First-principles data

| Crystal | Space group | Functional | Total magnetic moment per atom [μ_B/atom] |
|---|---|---|---|
| ThAg2Cd | Fm-3m | DFT-r2SCAN | 0.00 |
| BaCuSb | P-6m2 | DFT-PBEsol | 0.00 |
| monoclinic ordered CoAs0.5P1.5 | No. 4 | DFT-r2SCAN | 0.00 |
| orthorhombic Li4Y3Ge4 | No. 71 | DFT-r2SCAN | 0.00 |